Task: estimate the RPA+ on r2SCAN's orbitals result for interstitial gold (Au_i) diffusion in ZnO (+1 charge state) (remark: this method missed its lab check).
Answer: energy barrier for migration in three dimensions 1.09 eV

Task: estimate the RPA+ on r2SCAN's orbitals result for interstitial bromine (Br_i) diffusion in GaP (+1 charge state) (remark: not checked against measurements).
Answer: energy barrier for migration in three dimensions 1.03 eV

Q: What does r2SCAN on a learned potential's paths give for interstitial nitrogen (N_i) diffusion in hexagonal Ni3N (path: the easiest)?
A: The E_mig is 1.58 eV.

Task: estimate the r2SCAN meta-GGA result for interstitial tungsten (W_i) diffusion in GaN (+2 charge state, unpaired electrons: 2).
Answer: migration energy barrier Em parallel to the (0 0 1) plane 1.07 eV and upper limit of the migration energy for three-dimensional diffusion 1.53 eV

Q: What does RPA+ on r2SCAN's orbitals give for interstitial chlorine (Cl_i) diffusion in zinc-blende BAs (-1 charge state) (remark: r2SCAN's gap at that k-point is only 0.41 eV in one structure, and the RPA is unsure at small gaps; this method missed its lab check)?
A: The energy barrier for migration in three dimensions is 1.69 eV.

Task: estimate the r2SCAN meta-GGA result for cobalt-vacancy-assisted migration of cobalt-site rhenium in fluorite-type CoSi2.
Answer: 3D migration energy barrier Em 2.49 eV and highest transition state energy for dopant hopping 1.87 eV

Q: What does r2SCAN meta-GGA give for oxygen-vacancy-assisted migration of oxygen-site nitrogen in α-quartz SiO2 (-1 charge state) (remark: At the highest saddle the closed shell isn't the lowest electronic state)?
A: The E_mig along [0 0 1] is 4.83 eV, the highest transition state energy for dopant hopping is 4.49 eV and the upper limit of the migration energy for three-dimensional diffusion is 4.88 eV.

Task: estimate the HSE06 hybrid DFT result for interstitial chlorine (Cl_i) diffusion in zircon-type ZrSiO4 (+1 charge state) (remark: this method missed its lab check).
Answer: migration energy Em parallel to [0 0 1] 0.21 eV